Simulation summary

ωB97M-V/SMD//B3LYP-D4 predicts that the second transition state in the aqueous cleavage of the Si-O bond of SiF3-OSi(OH)3 (a cluster model of SiO2) by OH⁻ (1 further explicit water, etchant at 1 mol/L, associative path; at this point: Si-O forms) has a Si-O Wiberg bond order (bond to the leaving group) of 0.64, an intrinsic atomic orbital charge on the central Si of 1.98 e, an intrinsic atomic orbital charge on the leaving O of -1.04 e and a Si-O Wiberg bond order (forming bond) of 0.07.

ωB97M-V/SMD//B3LYP-D4 gives the first transition state in the aqueous cleavage of the Si-O bond of Si(OH)2F-OSi(OH)3 (a cluster model of SiO2) by water (6 further explicit waters, in pure water, associative path; at this point: Si-O forms) a Si-O Wiberg bond order (bond to the leaving group) of 0.72, an intrinsic atomic orbital charge on the central Si of 1.96 e, an intrinsic atomic orbital charge on the leaving O of -1.02 e and a Si-O Wiberg bond order (forming bond) of 0.23.

ωB97M-V/SMD//B3LYP-D4 gives the TS1 structure on the aqueous-phase pathway for Si–O scission of Si(OH)2F-OSi(OH)3 (a molecular model of SiO2) by the HF2⁻ anion (6 further explicit waters, etchant at 1 mol/L, associative path; at this point: Si-F forms and H transfer) a Si-O Wiberg bond order (bond to the leaving group) of 0.69, an intrinsic atomic orbital charge on the central Si of 1.96 e, an intrinsic atomic orbital charge on the leaving O of -1.02 e and a Si-F Wiberg bond order (forming bond) of 0.20.

ωB97M-V/SMD//B3LYP-D4 gives the third transition state in the aqueous cleavage of the Si-O bond of Si(OH)2-O in the ring Si(OH)2O(SiH2O)3 (a cluster model of SiO2) by H3PO4 with H3O⁺ (3 further explicit waters, etchant at 1 mol/L, its parts already together, associative path; at this point: Si-O breaks and 2 H transfers) a Si-O Wiberg bond order (bond to the leaving group) of 0.42, an intrinsic atomic orbital charge on the central Si of 1.87 e and an intrinsic atomic orbital charge on the leaving O of -0.91 e.

ωB97M-V/SMD//B3LYP-D4 predicts that TS2 (aqueous Si–O cleavage by HF2⁻, SiF3-OSiF3 cluster model of SiO2) (3 further explicit waters, etchant at 1 mol/L, associative path; at this point: Si-F forms and H transfer) has a Si-O Wiberg bond order (bond to the leaving group) of 0.60, an intrinsic atomic orbital charge on the central Si of 2.05 e, an intrinsic atomic orbital charge on the leaving O of -1.02 e and a Si-F Wiberg bond order (forming bond) of 0.07.

ωB97M-V/SMD//B3LYP-D4 predicts that the second intermediate in the aqueous cleavage of the Si-O bond of Si(OH)3-OSi(OSiH3)3 (a cluster model of SiO2) by water (3 further explicit waters, in pure water, associative path; at this point: adduct) has a Si-O Wiberg bond order (bond to the leaving group) of 0.49, an intrinsic atomic orbital charge on the central Si of 1.87 e and an intrinsic atomic orbital charge on the leaving O of -1.01 e.

ωB97M-V/SMD//B3LYP-D4 predicts that the first intermediate of Si-N bond cleavage by H3PO4 in the silicon nitride cluster model Si(NH2)F2-N(SiH3)2 in water (3 further explicit waters, etchant at 1 mol/L, associative path; at this point: adduct) has a Si-O Wiberg bond order (new bond) of 0.42.

ωB97M-V/SMD//B3LYP-D4 predicts that the second intermediate in the aqueous cleavage of the Si-O bond of Si(OH)3-OH by HF2⁻ (4 further explicit waters, etchant at 1 mol/L, associative path; at this point: adduct) has a Si-O Wiberg bond order (bond to the leaving group) of 0.40, an intrinsic atomic orbital charge on the central Si of 1.92 e, an intrinsic atomic orbital charge on the leaving O of -0.73 e and a Si-F Wiberg bond order (new bond) of 0.50.

ωB97M-V/SMD//B3LYP-D4 gives the first transition state in the aqueous cleavage of the Si-O bond of SiF3-OTi(OH)3 (a cluster model of a silicate of Ti) by OH⁻ (3 further explicit waters, etchant at 1 mol/L, associative path; at this point: Si-O forms and H transfer) a Si-O Wiberg bond order (bond to the leaving group) of 0.77, an intrinsic atomic orbital charge on the central Si of 2.01 e, an intrinsic atomic orbital charge on the leaving O of -0.95 e and a Si-O Wiberg bond order (forming bond) of 0.42.

ωB97M-V/SMD//B3LYP-D4 gives the first transition state in the aqueous cleavage of the Si-O bond of SiF3-OAl(OH)3⁻ (a cluster model of a silicate of Al) by OH⁻ (3 further explicit waters, etchant at 1 mol/L, associative path; at this point: Si-O forms) (remark: continuum solvation is poor at so high a charge) a Si-O Wiberg bond order (bond to the leaving group) of 0.94, an intrinsic atomic orbital charge on the central Si of 2.00 e, an intrinsic atomic orbital charge on the leaving O of -1.06 e and a Si-O Wiberg bond order (forming bond) of 0.24.

ωB97M-V/SMD//B3LYP-D4 gives the third intermediate in the aqueous cleavage of the Si-O bond of Si(OSi(OH)3)F2-OSi(OH)3 (a cluster model of SiO2) by acid hydrolysis with H3O⁺ (3 further explicit waters, etchant at 1 mol/L, associative path; at this point: adduct) a Si-O Wiberg bond order (bond to the leaving group) of 0.33, an intrinsic atomic orbital charge on the central Si of 2.01 e and an intrinsic atomic orbital charge on the leaving O of -0.85 e.

ωB97M-V/SMD//B3LYP-D4 gives the third transition state in the aqueous cleavage of the Si-O bond of Si(OH)3-OB(OH)2 (a cluster model of borosilicate glass) by H3PO4 with H3O⁺ (3 further explicit waters, etchant at 1 mol/L, its parts already together, associative path; at this point: Si-O breaks) a Si-O Wiberg bond order (bond to the leaving group) of 0.17, an intrinsic atomic orbital charge on the central Si of 1.92 e and an intrinsic atomic orbital charge on the leaving O of -0.73 e.